crystal; case; theory; remark; O 1s binding energy shift in the initial-state approximation, relative to the O mean in the pristine film [eV]; initial-state O 1s core-level binding energy shift relative to the same atom in the defect-free structure [eV]
amorphous phase of In-Ga-Zn-O with 3:2:1 cation stoichiometry; "O atom (bonded to 2 Ga and 1 Zn; 2.86 Å from the defect) at interstitial H (charge -1; as H on metal; nearest metals Zn at 1.7 Å, In at 1.8 Å, In at 2.6 Å, In at 3.3 Å and Ga at 3.7 Å)"; DFT-r2SCAN; "not checked against measurements; a learned potential made the glass; usually not the lowest form at this charge; without the cell's charged background, about 0.2 eV higher per unit of positive charge; with the core hole its sign may differ"; -0.01; 0.02
amorphous phase of In-Ga-Zn-O with 1:4:1 cation stoichiometry; "O atom (bonded to 1 In and 2 Ga; 3.91 Å from the defect) at an O vacancy (charge +2; the missing O was bonded to 2 Ga and 1 Zn; nearest metals Ga at 2.1 Å, Ga at 2.4 Å, Ga at 2.8 Å, Ga at 3.0 Å and Zn at 3.2 Å)"; DFT-r2SCAN; "not checked against measurements; a learned potential made the glass; without the cell's charged background, about 0.2 eV higher per unit of positive charge; with the core hole its sign may differ"; -0.27; 0.43
amorphous In-Ga-Zn oxide (In:Ga:Zn = 1:3:2); "O atom (bonded to 2 In and 1 Ga; 2.23 Å from the defect) at an O vacancy (charge +2; the missing O was bonded to 2 Ga; nearest metals Ga at 1.6 Å, Ga at 2.7 Å, Zn at 2.8 Å, Ga at 3.1 Å and In at 3.5 Å)"; DFT-r2SCAN; "not checked against measurements; a learned potential made the glass; includes a lasting rearrangement of the glass; without the cell's charged background, about 0.2 eV higher per unit of positive charge; with the core hole its sign may differ"; -0.57; 0.00
amorphous phase of In-Ga-Zn-O with 1:1:4 cation stoichiometry; "O atom (bonded to 1 In, 2 Ga and 1 Zn; to 1 In and 2 Ga without the defect; 2.63 Å from the defect) at interstitial H (charge +1; as a hydroxyl; nearest metals Zn at 2.4 Å, Ga at 2.4 Å, Zn at 2.6 Å, In at 2.7 Å and Ga at 2.8 Å)"; DFT-r2SCAN; "not checked against measurements; a learned potential made the glass; includes a lasting rearrangement of the glass; without the cell's charged background, about 0.2 eV higher per unit of positive charge; with the core hole its sign may differ"; 0.14; 0.14
amorphous In-Ga-Zn oxide (In:Ga:Zn = 2:3:1); "O atom (bonded to 2 In and 1 Ga; 2.24 Å from the defect) at an O vacancy (charge +2; the missing O was bonded to 1 In and 2 Ga; nearest metals Ga at 1.9 Å, In at 2.0 Å, Ga at 2.2 Å, In at 2.9 Å and Ga at 3.6 Å)"; DFT-r2SCAN; "not checked against measurements; a learned potential made the glass; includes a lasting rearrangement of the glass; without the cell's charged background, about 0.2 eV higher per unit of positive charge; with the core hole its sign may differ"; -0.09; 0.73
gallium zinc oxide (amorphous, 2 Ga per 1 Zn); "O atom (bonded to 3 Ga; 3.55 Å from the defect) at interstitial H (charge -1; as H on metal; nearest metals Ga at 1.5 Å, Ga at 3.3 Å, Zn at 3.3 Å, Ga at 3.3 Å and Ga at 3.4 Å)"; DFT-r2SCAN; "not checked against measurements; a learned potential made the glass; usually not the lowest form at this charge; includes a lasting rearrangement of the glass; without the cell's charged background, about 0.2 eV higher per unit of positive charge; with the core hole its sign may differ"; -0.24; -0.53
amorphous Ga2O3; "O atom (bonded to 3 Ga; 3.93 Å from the defect) at interstitial H (charge +1; as a hydroxyl; nearest metals Ga at 2.4 Å, Ga at 2.4 Å, Ga at 2.6 Å, Ga at 2.7 Å and Ga at 3.4 Å)"; DFT-r2SCAN; "not checked against measurements; a learned potential made the glass; without the cell's charged background, about 0.2 eV higher per unit of positive charge; with the core hole its sign may differ"; -0.60; 0.17
indium gallium oxide (amorphous, 1 In per 1 Ga); "O atom (bonded to 3 In and 1 Ga; 3.10 Å from the defect) at an O vacancy with one H 3.0 Å away (charge +1; as H on metal; the missing O was bonded to 2 In and 2 Ga; the metals nearest to the vacant site are In at 2.2 Å, Ga at 2.4 Å, Ga at 2.4 Å, In at 2.8 Å and Ga at 3.4 Å)"; DFT-r2SCAN; "not checked against measurements; a learned potential made the glass; without the cell's charged background, about 0.2 eV higher per unit of positive charge; with the core hole its sign may differ"; 0.42; 0.00
amorphous Ga-Zn oxide (Ga:Zn = 1:1); "O atom (bonded to 2 Ga and 1 Zn; 3.05 Å from the defect) at an O vacancy holding one H (charge +1; as H on metal; the missing O was bonded to 3 Ga; nearest metals Ga at 1.9 Å, Ga at 2.4 Å, Ga at 2.8 Å, Zn at 2.9 Å and Zn at 3.4 Å)"; DFT-r2SCAN; "not checked against measurements; a learned potential made the glass; without the cell's charged background, about 0.2 eV higher per unit of positive charge; with the core hole its sign may differ"; 0.43; 0.23
indium zinc oxide (amorphous, 1 In per 1 Zn); "O atom (bonded to 2 In and 2 Zn; 3.59 Å from the defect) at interstitial H (charge +1; as a hydroxyl; nearest metals Zn at 2.5 Å, In at 2.6 Å, In at 2.6 Å, In at 2.7 Å and In at 3.1 Å)"; DFT-r2SCAN; "not checked against measurements; a learned potential made the glass; includes a lasting rearrangement of the glass; without the cell's charged background, about 0.2 eV higher per unit of positive charge; with the core hole its sign may differ"; -0.09; 0.46
amorphous phase of In-Ga-Zn-O with 1:2:1 cation stoichiometry; "O atom (neighbours Ga at 1.89 Å (which has 4 O), Ga at 1.93 Å (4 O), Zn at 2.04 Å (4 O), Zn at 2.12 Å (4 O); 2.56 Å from the defect) at an O vacancy holding one H (charge +1; as H on metal; the missing O was bonded to 2 Ga and 1 Zn; nearest metals Ga at 1.7 Å, Zn at 2.2 Å, Ga at 2.9 Å, Ga at 3.0 Å and Zn at 3.3 Å)"; DFT-r2SCAN; "not checked against measurements; a learned potential made the glass; includes a lasting rearrangement of the glass; without the cell's charged background, about 0.2 eV higher per unit of positive charge; with the core hole its sign may differ"; 1.14; 1.25
amorphous In-Ga-Zn oxide (In:Ga:Zn = 5:1:3); "O atom (bonded to 1 In, 1 Ga and 2 Zn; 2.56 Å from the defect) at an O vacancy holding one H (charge -1; as H on metal; the missing O was bonded to 2 In and 2 Zn; nearest metals In at 1.6 Å, In at 2.0 Å, Zn at 2.1 Å, Zn at 3.2 Å and Zn at 3.5 Å)"; DFT-r2SCAN; "not checked against measurements; a learned potential made the glass; metals trap two of the electrons, and in HSE06 such forms are almost never as stable as charge +1; without the cell's charged background, about 0.2 eV higher per unit of positive charge; with the core hole its sign may differ"; 0.22; 0.03